First-principles data

compound & symmetry & case & theory & result \\
\hline
Zr$_{3}$AsTe$_{3}$ & P2$_{1}$/m & - & r2SCAN+rVV10 & density 6.69 g/cm³; energy above competing phases 16 meV/atom; cohesive energy 5.22 eV/atom; states at Fermi level 0.46 per eV per atom \\
ZrMoN & P$\bar{6}$2m & - & DFT (r2SCAN) & net moment 0.00 μB per atom \\
GdAgTe$_{2}$ & P$\bar{4}$2$_{1}$m & - & r2SCAN, with PBEsol's ε∞ & highest vibration at Γ, with the longitudinal shift 160 cm⁻¹; static birefringence 0.127 \\
ScFeAl & Amm2 & - & DFT (r2SCAN) & width of the hyperbolic range of photon energy 0.00 eV; chroma C* 6; lightness L* 79; redness a* 0.00; yellowness b* 6; least plasma energy over polarisations 2.18 eV \\
CdZnS2 & P-4m2 & - & DFT (r2SCAN) & net moment 0.00 μB per atom \\
NaZn$_{2}$GaTe$_{4}$ & I$\bar{4}$2m & (102) surface plane & r2SCAN+rVV10 & ionization potential 5.41 eV \\
K2CoO2 & P21/c & - & r2SCAN+U & energy of formation -1.36 eV per atom \\
La5SbTe4 & R-3m & - & r2SCAN+rVV10 & computed band gap 0.00 eV \\
PbCu2HgTe2S2 & C2 & - & r2SCAN+rVV10, with independent particles & film's extinction coefficient k at 365 nm 1.27; film's refractive index n at 365 nm 2.99 \\
BaSr$_{3}$Ti$_{4}$O$_{12}$ & P4/mmm & - & r2SCANh & energy of formation -3.46 eV per atom \\
HgGa$_{2}$GeAs$_{4}$ & I$\bar{4}$2m & - & hybrid DFT (HSE06) & computed least direct gap 0.55 eV; computed band gap with spin-orbit coupling 0.41 eV \\
Sc2Se2S & C2/m & - & DFT (r2SCAN) & energy of formation -2.04 eV per atom \\
CuNbO3 & C2/m & - & Boltzmann equation in the hybrid HSE06 & share of the lattice thermal conductivity that is tunnelling between modes at 300 K by the Boltzmann equation in HSE06 17.84 %; ratio of the best direction's lattice thermal conductivity to the worst's at 300 K by the Boltzmann equation in HSE06 2.53; lattice thermal conductivity in its worst direction at 300 K by the Boltzmann equation in HSE06 1.68 W/(m K); mean width of the phonons, as a share of their frequency, at 300 K by the Boltzmann equation in HSE06 4.02 %; mean lattice thermal conductivity in HSE06 at 300 K 2.66 W/(m K) \\
ordered ScSe$_{0.8}$S$_{0.2}$ & R$\bar{3}$m & spin-orbit: if heavy & phonons alone in r2SCAN, at 300 K & phonon-limited resistivity at 300 K 64.52 μΩ cm; mean free path of electrons at 300 K in r2SCAN, with any correction for spin-orbit coupling 2.1 nm \\
In$_{2}$Ga$_{4}$O$_{9}$ & C2/m & - & DFT (r2SCAN) & computed band gap 2.49 eV \\
Ca2Mg2As2O & C2/m & - & hybrid DFT (HSE06) & computed least direct gap 1.99 eV \\